Calculated properties

- I$_7$In$_2$K$_2$RbTl$_2$ (R$\bar{3}$m), interstitial H atom: the study of a defect (r2SCAN, against HSE06's band edges) ΔE$_{form}$(H_i, q = +1) at the VBM 0.44 eV, E$_{form}$ (mid-gap Fermi level, growth conditions favoring the defect) 1.90 eV